Computed values

gas-phase reaction HfH(NMe2)3 → Hf(NMe2)3 + H by CCSD(T)//PBE0-D3(BJ) (remark: not checked against measurements) → bond dissociation enthalpy (BDE) at 298 K 347.3 kJ/mol
the gas-phase reaction Zn(CF3)Cl → ZnCl + CF3 by ωB97M(2)//PBE0-D3(BJ) (remark: the same calculation in ωB97M-V missed its lab check) → bond dissociation enthalpy (BDE) at 298 K 300.6 kJ/mol
gas-phase reaction HfF3(OH) → HfF2(OH) + F by ωB97M-V//PBE0-D3(BJ) (remark: not checked against measurements) → bond dissociation enthalpy (BDE) at 298 K 666.1 kJ/mol, ΔG (298 K, 1 bar) 623 kJ/mol, ΔG (500 K, 1 bar) 595 kJ/mol, ΔG (700 K, 1 bar) 567 kJ/mol
gas-phase reaction AlH3(NEtMe2) → AlH3 + NEtMe2 by ωB97M-V//PBE0-D3(BJ) (remark: this method missed its lab check) → bond dissociation enthalpy (BDE) at 298 K 134.0 kJ/mol, ΔG (298 K, 1 bar) 88 kJ/mol, ΔG (500 K, 1 bar) 57 kJ/mol, ΔG (700 K, 1 bar) 26 kJ/mol
gas-phase reaction Ir(C5Me5)(CO)2 → Ir(C5Me5)(CO) + CO by ωB97M(2)//PBE0-D3(BJ) (remark: not checked against measurements; a ground state's spin is unsure) → bond dissociation enthalpy (BDE) at 298 K 288.5 kJ/mol
the gas-phase reaction GeCl3(acac) → GeCl3 + acac, acac: acetylacetonato by PBE0-D3(BJ) (remark: not checked against measurements) → bond dissociation enthalpy (BDE) at 298 K 277.8 kJ/mol, entropy change of the reaction at 298 K and 1 bar 210 J/(mol K)
gas-phase reaction RuCpI(CO)2 → RuCpI(CO) + CO by PBE0-D3(BJ) (remark: this method missed its lab check) → bond dissociation enthalpy (BDE) at 298 K 184.6 kJ/mol, entropy change of the reaction at 298 K and 1 bar 161 J/(mol K)
gas-phase reaction WF5(OtBu) → WF5 + OtBu by r²SCAN-D4//PBE0-D3(BJ) (remark: not checked against measurements) → bond dissociation enthalpy (BDE) at 298 K 410.5 kJ/mol
the gas-phase reaction TiCl3(NEt2) → TiCl3 + NEt2 by r²SCAN-D4//PBE0-D3(BJ) (remark: not checked against measurements) → bond dissociation enthalpy (BDE) at 298 K 307.0 kJ/mol
gas-phase reaction Hf(CF3)Cl3 → Hf(CF3)Cl2 + Cl by PBE0-D3(BJ) (remark: not checked against measurements; a species has a lower, rearranged form) → bond dissociation enthalpy (BDE) at 298 K 516.7 kJ/mol, entropy change of the reaction at 298 K and 1 bar 161 J/(mol K)
gas-phase reaction TaI4 → TaI3 + I by CCSD(T)//PBE0-D3(BJ) → bond dissociation enthalpy (BDE) at 298 K 302.4 kJ/mol
gas-phase reaction Cu(acac)(PF3) → Cu(acac) + PF3, acac: acetylacetonato by CCSD(T)//PBE0-D3(BJ) → bond dissociation enthalpy (BDE) at 298 K 137.4 kJ/mol